| Crystal | Case | Method | Remark | Result |
|---|---|---|---|---|
| elementary step HCN* + * → CN* + H* on θ-CuAl₂(001) with Al termination | - | harmonic transition-state theory on RPBE//rev-vdW-DF2 | the surface itself rearranges | log10 of the forward rate constant in s⁻¹ (200 °C) 4.7; log10 of the forward rate constant in s⁻¹ (300 °C) 6.3; log10 of the forward rate constant in s⁻¹ (400 °C) 7.5; log10 of the backward rate constant in s⁻¹ (300 °C, per site at unit coverages) 7.9; log10 of the reaction probability per collision from the gas (300 °C) -1.5 |
| the reaction CH3CH2CH2CH* → CH3CH2CH2C* + H* on Al/Sc-terminated Al3Sc(111) | - | harmonic transition-state theory on RPBE//rev-vdW-DF2 | - | log10 of the forward rate constant in s⁻¹ (200 °C) 1.0; log10 of the forward rate constant in s⁻¹ (300 °C) 3.1; log10 of the forward rate constant in s⁻¹ (400 °C) 4.7; log10 of the backward rate constant in s⁻¹ (300 °C, per site at unit coverages) 7.5 |
| surface step cyclo[C(CH₂CH₃)(SiH₂)CHCHCHCH]* → cyclo[C(CH₂CH₃)(SiH)CHCHCHCH]* + H* on the Ru/Si-terminated CsCl-type RuSi(110) surface | - | harmonic transition-state theory on optB88-vdW//rev-vdW-DF2 | the same calculation in rev-vdW-DF2 missed its lab check on barriers | log10 of the forward rate constant in s⁻¹ (200 °C) 8.4; log10 of the forward rate constant in s⁻¹ (300 °C) 9.3; log10 of the forward rate constant in s⁻¹ (400 °C) 10.0; log10 of the backward rate constant in s⁻¹ (300 °C, per site at unit coverages) 10.3 |
| the reaction RhCl(CO)2* → RhCl(CO)* + CO* on Rh(111) precovered with 23.8 B per nm² | 1.01 nm² cell | harmonic transition-state theory on RPBE//rev-vdW-DF2 | the surface itself rearranges; an adsorbed state may be short-lived; it may split as it lands; the layer has a lower arrangement that the search missed; the barrier may be too high, as the path starts above the reactants' lowest state; the layer rearranges into a lower form than its reference; may be too fast, as any rise to the separated fragments isn't counted | log10 of the forward rate constant in s⁻¹ (200 °C) 7.8; log10 of the forward rate constant in s⁻¹ (300 °C) 8.6; log10 of the forward rate constant in s⁻¹ (400 °C) 9.2 |
| splitting of surface-bound MoO(NH₂)Cl into surface-bound MoO(NH)Cl and one hydrogen adatom on the (001) face of beta-Mo₂N terminated by molybdenum and nitrogen | - | harmonic transition-state theory on r2SCAN+rVV10//rev-vdW-DF2 | the same calculation in rev-vdW-DF2 missed its lab check on barriers | log10 of the forward rate constant in s⁻¹ (200 °C) -1.6; log10 of the forward rate constant in s⁻¹ (300 °C) 1.0; log10 of the forward rate constant in s⁻¹ (400 °C) 2.8; log10 of the backward rate constant in s⁻¹ (300 °C, per site at unit coverages) 2.2 |
| CHCHCCHCHC(ads) → CCHCHCCHC(ads) + H(ads) on the Co(0001) surface | - | harmonic transition-state theory on r2SCAN+rVV10//rev-vdW-DF2 | the same calculation in rev-vdW-DF2 missed its lab check on barriers; its magnetic state may differ from rev-vdW-DF2's | log10 of the forward rate constant in s⁻¹ (200 °C) 6.1; log10 of the forward rate constant in s⁻¹ (300 °C) 7.3; log10 of the forward rate constant in s⁻¹ (400 °C) 8.2; log10 of the backward rate constant in s⁻¹ (300 °C, per site at unit coverages) 8.3 |
| reaction Ir(C2H4)2(Cp)* + O* → Ir(cyclo[CCHCHCHCH])(C2H4)2* + OH* on Ir(111) | - | harmonic transition-state theory on RPBE//rev-vdW-DF2 | a lower path, on which other bonds change too, may exist | log10 of the forward rate constant in s⁻¹ (200 °C, per site at unit coverages) 7.0; log10 of the forward rate constant in s⁻¹ (300 °C, per site at unit coverages) 8.1; log10 of the forward rate constant in s⁻¹ (400 °C, per site at unit coverages) 8.8; log10 of the backward rate constant in s⁻¹ (300 °C, per site at unit coverages) -3.7 |
| reaction AlCpCl* → Al(Cp)* + Cl* on Al-terminated Al3Ta(110) | - | harmonic transition-state theory on optB88-vdW//rev-vdW-DF2 | the same calculation in rev-vdW-DF2 missed its lab check on barriers | log10 of the forward rate constant in s⁻¹ (200 °C) 9.1; log10 of the forward rate constant in s⁻¹ (300 °C) 9.7; log10 of the forward rate constant in s⁻¹ (400 °C) 10.1; log10 of the backward rate constant in s⁻¹ (300 °C, per site at unit coverages) 12.7 |
| B2* → 2 B* on Si-terminated PtSi(011) (b < a < c setting) | - | harmonic transition-state theory on optB88-vdW//rev-vdW-DF2 | the same calculation in rev-vdW-DF2 missed its lab check on barriers; the saddle has no imaginary mode on a rigid slab; the barrier may be too low, as DFT didn't follow the whole path | log10 of the forward rate constant in s⁻¹ (200 °C) -1.6; log10 of the forward rate constant in s⁻¹ (300 °C) 0.9; log10 of the forward rate constant in s⁻¹ (400 °C) 2.6; log10 of the backward rate constant in s⁻¹ (300 °C, per site at unit coverages) 7.0 |
| reaction MoCp(CO)2* → Mo(CO)2* + (Cp)* on Mo(111) | - | harmonic transition-state theory on optB88-vdW//rev-vdW-DF2 | the same calculation in rev-vdW-DF2 missed its lab check on barriers; DFT didn't follow the whole path | log10 of the forward rate constant in s⁻¹ (200 °C) 0.6; log10 of the forward rate constant in s⁻¹ (300 °C) 2.9; log10 of the forward rate constant in s⁻¹ (400 °C) 4.6; log10 of the backward rate constant in s⁻¹ (300 °C, per site at unit coverages) 1.6 |
| Ti(NH)I₄(a) → Ti(NH)I₃(a) + I(a) on TiN(100)-N/Ti | - | harmonic transition-state theory on RPBE//rev-vdW-DF2 | the barrier may be too low, as DFT didn't follow the whole path | log10 of the forward rate constant in s⁻¹ (200 °C) 10.5; log10 of the forward rate constant in s⁻¹ (300 °C) 10.9; log10 of the forward rate constant in s⁻¹ (400 °C) 11.1; log10 of the backward rate constant in s⁻¹ (300 °C, per site at unit coverages) 1.3 |
| reaction Ru(acac)* → Ru(CH3C(O)CHC(CH2)O)* + H* on Ru(10-11) | acac: acetylacetonate | harmonic transition-state theory on r2SCAN+rVV10//rev-vdW-DF2 | the same calculation in rev-vdW-DF2 missed its lab check on barriers; close to its periodic image, so may depend on the cell's size; the barrier may be too low, as DFT didn't follow the whole path | log10 of the forward rate constant in s⁻¹ (200 °C) 10.5; log10 of the forward rate constant in s⁻¹ (300 °C) 10.8; log10 of the forward rate constant in s⁻¹ (400 °C) 11.1; log10 of the backward rate constant in s⁻¹ (300 °C, per site at unit coverages) 4.6 |
| reaction TiI4* + Al* → TiI3* + AlI* on Al-terminated γ-TiAl(110) | - | harmonic transition-state theory on r2SCAN+rVV10//rev-vdW-DF2 | the same calculation in rev-vdW-DF2 missed its lab check on barriers; the energy of spin polarization is rev-vdW-DF2's; an adsorbed state has a lower form, perhaps behind a barrier; DFT didn't follow the whole path; the slab's lower magnetic state isn't used | log10 of the forward rate constant in s⁻¹ (200 °C, per site at unit coverages) 11.3; log10 of the forward rate constant in s⁻¹ (300 °C, per site at unit coverages) 11.4; log10 of the forward rate constant in s⁻¹ (400 °C, per site at unit coverages) 11.5 |
| the reaction Al(acac)(CH3)* → Al(CH3)* + acac* on Al/Ni-terminated NiAl(110) | acac: acetylacetonate | harmonic transition-state theory on r2SCAN+rVV10//rev-vdW-DF2 | the same calculation in rev-vdW-DF2 missed its lab check on barriers; DFT didn't follow the whole path | log10 of the forward rate constant in s⁻¹ (200 °C) 1.4; log10 of the forward rate constant in s⁻¹ (300 °C) 3.4; log10 of the forward rate constant in s⁻¹ (400 °C) 4.7; log10 of the backward rate constant in s⁻¹ (300 °C, per site at unit coverages) 9.7 |
| dissociation of adsorbed HCHO into CH₂* and O* on Si-terminated CoSi₂(111) | - | harmonic transition-state theory on optB88-vdW//rev-vdW-DF2 | the same calculation in rev-vdW-DF2 missed its lab check on barriers | log10 of the forward rate constant in s⁻¹ (200 °C) 7.8; log10 of the forward rate constant in s⁻¹ (300 °C) 8.8; log10 of the forward rate constant in s⁻¹ (400 °C) 9.5; log10 of the backward rate constant in s⁻¹ (300 °C, per site at unit coverages) 3.9; log10 of the reaction probability per collision from the gas (300 °C) 0.0 |
| *CH₃NH₂ → *CH₃ + *NH₂ on the Si-terminated (111) facet of C54-TiSi₂ | - | harmonic transition-state theory on r2SCAN+rVV10//rev-vdW-DF2 | the same calculation in rev-vdW-DF2 missed its lab check on barriers | log10 of the forward rate constant in s⁻¹ (200 °C) -6.5; log10 of the forward rate constant in s⁻¹ (300 °C) -2.9; log10 of the forward rate constant in s⁻¹ (400 °C) -0.5; log10 of the backward rate constant in s⁻¹ (300 °C, per site at unit coverages) -10.8; log10 of the reaction probability per collision from the gas (300 °C) -12.4 |
| dissociation of adsorbed CH₃NCCH into adsorbed CH₃N and CHC on the Al-terminated RuAl(100) surface | - | harmonic transition-state theory on r2SCAN+rVV10//rev-vdW-DF2 | the same calculation in rev-vdW-DF2 missed its lab check on barriers | log10 of the forward rate constant in s⁻¹ (200 °C) 0.8; log10 of the forward rate constant in s⁻¹ (300 °C) 3.0; log10 of the forward rate constant in s⁻¹ (400 °C) 4.6; log10 of the backward rate constant in s⁻¹ (300 °C, per site at unit coverages) 8.8 |
| hydrogen loss from adsorbed CH₂NH (CH₂NH* → CHNH* + H*) on the Ni/Si-terminated NiSi(010) slab with bulk axes b < a < c | - | harmonic transition-state theory on rev-vdW-DF2 | this method missed its lab check on barriers | log10 of the forward rate constant in s⁻¹ (200 °C) 4.0; log10 of the forward rate constant in s⁻¹ (300 °C) 5.7; log10 of the forward rate constant in s⁻¹ (400 °C) 6.9; log10 of the backward rate constant in s⁻¹ (300 °C, per site at unit coverages) 7.1; log10 of the reaction probability per collision from the gas (300 °C) 0.0 |
| CH₂CHC(O)CHCHCHC* + O* → CH₂CHC(O)CHCCHC* + OH* on Ni(111) | - | harmonic transition-state theory on rev-vdW-DF2 | this method missed its lab check on barriers; close to its periodic image, so may depend on the cell's size | log10 of the forward rate constant in s⁻¹ (200 °C, per site at unit coverages) -1.0; log10 of the forward rate constant in s⁻¹ (300 °C, per site at unit coverages) 1.5; log10 of the forward rate constant in s⁻¹ (400 °C, per site at unit coverages) 3.3 |
| cyclo[C(CH₂CH₃)(SiI₂)CHCHCHCH]* → EtCp* + SiI₂* on Si-terminated NiSi₂(111) | - | harmonic transition-state theory on rev-vdW-DF2 | this method missed its lab check on barriers; a reactant or product has no intact minimum | log10 of the forward rate constant in s⁻¹ (200 °C) 5.5; log10 of the forward rate constant in s⁻¹ (300 °C) 7.1; log10 of the forward rate constant in s⁻¹ (400 °C) 8.2 |
| elementary step Al(acac)(CH₃CH(CH₂)CH₃)2* → Al(acac)(CH₃CH(CH₂)CH₃)* + CH₃CH(CH₂)CH₃* over RhAl(110) with mixed Al/Rh termination | acac: acetylacetonate | harmonic transition-state theory on r2SCAN+rVV10//rev-vdW-DF2 | the same calculation in rev-vdW-DF2 missed its lab check on barriers; only an estimate, as no saddle converged | log10 of the forward rate constant in s⁻¹ (200 °C) 8.8; log10 of the forward rate constant in s⁻¹ (300 °C) 9.4; log10 of the forward rate constant in s⁻¹ (400 °C) 9.8; log10 of the backward rate constant in s⁻¹ (300 °C, per site at unit coverages) 4.4; log10 of the reaction probability per collision from the gas (300 °C) 0.0 |
| surface reaction CCN_ads → CN_ads + C_ads at the Al-terminated (110) surface of Al₃Ti | - | harmonic transition-state theory on r2SCAN+rVV10//rev-vdW-DF2 | the same calculation in rev-vdW-DF2 missed its lab check on barriers; a much lower path may exist | log10 of the forward rate constant in s⁻¹ (200 °C) -9.3; log10 of the forward rate constant in s⁻¹ (300 °C) -5.4; log10 of the forward rate constant in s⁻¹ (400 °C) -2.6; log10 of the backward rate constant in s⁻¹ (300 °C, per site at unit coverages) 6.6 |
| CH₃CH(CH₂)NCH(a) → CH₃CH(CH)NCH(a) + H(a) on CoAl(110)-Al/Co | - | harmonic transition-state theory on optB88-vdW//rev-vdW-DF2 | the same calculation in rev-vdW-DF2 missed its lab check on barriers | log10 of the forward rate constant in s⁻¹ (200 °C) 7.5; log10 of the forward rate constant in s⁻¹ (300 °C) 8.5; log10 of the forward rate constant in s⁻¹ (400 °C) 9.2; log10 of the backward rate constant in s⁻¹ (300 °C, per site at unit coverages) 8.3 |
| ZnF₂(ads) → ZnF(ads) + F(ads) on the W(110) surface | - | harmonic transition-state theory on r2SCAN+rVV10//rev-vdW-DF2 | the same calculation in rev-vdW-DF2 missed its lab check on barriers; an adsorbate has partly split; no saddle, as the path falls straight to the products | log10 of the forward rate constant in s⁻¹ (200 °C) 12.8; log10 of the forward rate constant in s⁻¹ (300 °C) 12.7; log10 of the forward rate constant in s⁻¹ (400 °C) 12.6 |